breaking of the Si–N bond by aqueous HF plus H3O⁺ in a Si(OSiH3)2(OH)-NHSiH3 cluster representing silicon oxynitride, 3 further explicit waters, etchant at 1 mol/L, its parts already together, associative path by r²SCAN-D4/SMD//B3LYP-D4 (remark: this method missed its lab check) → Gibbs free energy of the reactant complex relative to the separated reactants at 25 °C 18.6 kJ/mol, ΔG_TS1 referenced to the separate reactants (Si–F bond making and H transfer, T = 25 °C) 29.6 kJ/mol, Gibbs free energy change for forming the intermediate adduct from the separated reactants at 25 °C -10.9 kJ/mol, G_rel(TS2) at 25 °C (Si–N bond rupture, isolated reactants = 0) 5.7 kJ/mol, Gibbs free energy of the product complex relative to the separated reactants at 25 °C -52.7 kJ/mol
clean TiN(100) surface, surface Ti atom (bonded to 5 N, and to Si of the adsorbate; level with the adsorbate-free surface's top heavy atom) beside intact adsorbed SiH2I2, coverage 0.86 per nm² by r²SCAN ΔSCF on r²SCAN+rVV10 geometries (remark: its lab check passed, but had no case like this; partly dissociated, with a bond stretched by over 18%; its calibration, in a metal, may not carry over) → titanium 2p3/2 electron binding energy below the Fermi level after calibration against a single experimental peak 454.87 eV
one Li atom on free-standing pristine graphene, at 6% biaxial tension by r²SCAN+rVV10 (remark: not checked against measurements) → trans-sheet penetration energy barrier measured from the as-landed position 5.07 eV
gas-phase dissociation Hf(NMe2)2(OiPr)⁻ → Hf(NMe2)(OiPr)⁻ + NMe2 by ωB97M-V//ωB97X-D3(BJ) (remark: not checked against measurements) → energy of dissociation at 0 K 3.81 eV
cubic zinc telluride in F-43m, 1/2[1-10](111) slip, in the shuffle set, with 2×10²⁰ free electrons per cm³ by r2SCAN meta-GGA → magnitude of the slip displacement vector 4.324 Å
Ru(C2H5)Cl(CO)3(ads) → Ru(C2H4)Cl(CO)3(ads) + H(ads) on Al-terminated RuAl(100) by rev-vdW-DF2 (remark: this method puts whole depositions too far uphill) → surface reaction energy ΔE, each adsorbate in its own cell 0.40 eV
a-InGaZnO4 model prepared by cooling at 270 K/ps, O atom (bonded to 1 In, 1 Ga and 1 Zn at 1.79 to 2.07 Å), defect-free, quenched sample 4 by LAK on r²SCAN geometries (remark: such values missed their lab check; a learned potential made the glass) → C_Q (e²qQ/h) of ¹⁷O 5.54 MHz
1T-hafnium(IV) sulfide in P-3m1, F_S center, with the pure elements as reservoirs by r²SCAN+rVV10 with HSE06 band edges (remark: not checked against measurements) → defect formation energy E^f for a mid-gap Fermi level -2.58 eV, favored charge state for the Fermi level at the gap center 1 e
CH4* → CH3* + H* on Si-terminated TiSi(210) (b < c < a) by RPBE//rev-vdW-DF2 → transition-state energy referenced to the vapor-phase reactant 1.42 eV
the gas-phase reaction InBr3(NMe3) → InBr3 + NMe3 by a collision-limit estimate on PBE0-D3(BJ) (remark: not checked against measurements) → log10 k_∞ (s⁻¹), upper bound, 200 °C 3.7, log10 k_∞ (s⁻¹), upper bound, 300 °C 6.4, log10 k_∞ (s⁻¹), upper bound, 400 °C 8.2
fivefold site of GaF3(01-12), reaction Ga* + 3 F* + 3 Sn(acac)2(g) → Ga vacancy + Ga(acac)3(g) + 3 SnF(acac)(g) at a top Ga atom (originally bonded to 5 F), 2.01 nm² cell by r²SCAN+rVV10 (remark: this method missed its lab check on which materials etch) → overall reaction energy, normalized per atom removed 2.79 eV
an isolated pair of neutral Cu and Rb atoms, lowest electronic state found, relative to the separate atoms by scalar-relativistic LDA (remark: not checked against measurements) → pair interaction energy at an interatomic distance of 0.6 Å 962.2 eV, pair interaction energy at an interatomic distance of 0.7 Å 543.7 eV, pair interaction energy at an interatomic distance of 0.8 Å 305.6 eV, pair interaction energy at an interatomic distance of 0.9 Å 179.6 eV, pair interaction energy at an interatomic distance of 1 Å 109.7 eV, pair interaction energy at an interatomic distance of 1.1 Å 68.73 eV
Fe(100) slab by RPBE → work function Φ 3.71 eV
(001)-oriented ferroelectric PbTiO3 film (P4mm) sandwiched between short-circuited iridium-terminated IrAl(001) electrodes, 17 cation planes thick, ending in PbO, CsCl-type IrAl strained to fit the film, abrupt single-domain model, at the interface that the polarization points toward by r²SCAN+rVV10 (remark: not checked against measurements; the electrode is strained by up to 8.3%) → density of atomic contacts across the interface between film-side Pb and electrode-side Ir 6.6 per nm², shortest Pb(film)–Ir(electrode) distance 2.68 Å, mean contact distance d(Pb_film–Ir_electrode) 2.68 Å
c-elemental silicon, O_i–N_i center, charge 0, spin 1/2, about Cs symmetry, nucleus: Si with 4 Si at 2.37 to 2.43 Å, 3.3 Å from the atom with the most spin by HSE06 hybrid DFT (remark: this charge is never the stable one; the isotropic part lacks core polarization) → ²⁹Si isotropic hyperfine coupling constant -58.3 MHz, anisotropic ²⁹Si hyperfine constant b (A∥ = a + 2b) 3.09 MHz
N on O's site in amorphous In-Ga-Zn oxide (In:Ga:Zn = 1:1:2) by DD-PBE0 (remark: a learned potential made the glass; not checked against measurements, and a related check on crystals missed; a single hole may be bound too weakly) → standard deviation over sites of the effective correlation energy U 0.45 eV
single gas-phase pair of neutral C and Mo atoms, lowest electronic state found, spin-unrestricted by scalar-relativistic r²SCAN → 2M_S at R = 0.4 Å 0.00, 2M_S at R = 0.45 Å 0.00, 2M_S at R = 0.5 Å 0.00, 2M_S at R = 0.6 Å 0.00, 2M_S at R = 0.7 Å 2, 2M_S at R = 0.8 Å 2
adsorbed C6H6 on Rh(211) by rev-vdW-DF2 → nearest surface Rh distance from adsorbate C 2.16 Å, longest C–C bond in the adsorbed species 1.46 Å
elementary step CCCO* + * → C2* + CO* on Ru(10-15) by optB88-vdW//rev-vdW-DF2 (remark: the same calculation in rev-vdW-DF2 missed its lab check) → energy barrier for the surface reaction from the adsorbed initial state 0.25 eV
clean Cu2O(111) with adsorbed HfI4, coverage 0.81 per nm², intact by r²SCAN+rVV10 (remark: not checked against measurements; partly dissociated, with a bond stretched by over 18%; the surface is metastable, as it has a lower form; at best metastable, as a reacted form is lower in r2SCAN+rVV10; a bond of the surface opens) → adsorption energy (negative if bound) -5.17 eV
amorphous In-Ga-Zn oxide (In:Ga:Zn = 1:4:1), In atom (bonded to 6 O; 3.98 Å from the defect) at an O vacancy (charge 0; the missing O was bonded to 1 In and 2 Ga; nearest metals Ga at 1.3 Å, Ga at 1.6 Å, In at 2.2 Å, In at 3.4 Å and Ga at 3.4 Å) by r2SCAN meta-GGA (remark: not checked against measurements; a learned potential made the glass; with the core hole its sign may differ) → In 1s binding energy shift without final-state effects, relative to the In average in the defect-free film -0.39 eV, initial-state contribution to the In 1s binding energy shift, referenced to the same atom with no defect present 0.04 eV
Li-Al co-doped wurtzite ZnO with 25% Li and 25% Al on the cation sites, stress-free, one quasi-random Zn24Li12Al12O48 cell by r2SCAN meta-GGA (remark: not checked against measurements) → squared thickness-mode coupling factor k_t² 10.4 %
polar orthorhombic (Pca21) Hf0.5Zr0.5O2 with S on 6.25% of the anion sites, stress-free, one quasi-random Hf16Zr16O60S4 cell, single domain, axis 1 the long one and 3 along the polarization as counted from fluorite by DFT (PBEsol) (remark: not checked against measurements) → stiffness tensor element c44 48 GPa, stiffness tensor element c55 81 GPa, stiffness tensor element c66 122 GPa
Ge-Ge bond cleavage in Ge(GeH3)2(OH)-GeH3 (a cluster model of germanium) by HF2⁻ in aqueous solution, 3 further explicit waters, etchant at 1 mol/L, direct path with no adduct by B3LYP-D4/C-PCM (remark: this method missed its lab check; ωB97M-V's barriers for Ge and SiGe are far above those from measured etch rates) → increase in Gibbs energy at 25 °C across the pair of points setting the barrier in ωB97M-V 135.8 kJ/mol